silicon (001) (clean, 2x1 reconstruction), gain peak (mostly the Si-H stretch of SiH bonded to three Si) in the infrared difference spectrum (after less before, reacting groups only, field normal to the surface, 20 cm-1 line width) of the step Si2H6(g) → Si2H5* + H* (at neighbouring atoms of two dimers in one row (bare Si and bare Ge)), cell area 2.4 nm²
functional: r2SCAN+rVV10
remark: the product may have lower forms
harmonic vibrational frequency: 2148 cm⁻¹

amorphous SiO₂ with 4.1 OH/nm², band of the antisymmetric deformation of CH3 bonded to Si (4 modes per cell) at the reacting site after the step O-H* + SiMe3Cl → O-SiMe2Cl* + CH4, cell area 1.5 nm²
functional: r2SCAN+rVV10
remark: such values missed their lab check in r2SCAN+rVV10; one small patch, and a learned potential made the glass; the product may have lower forms
mean harmonic wavenumber weighted by IR intensity: 1439 cm⁻¹
ω_harm (D in place of H): 1037 cm⁻¹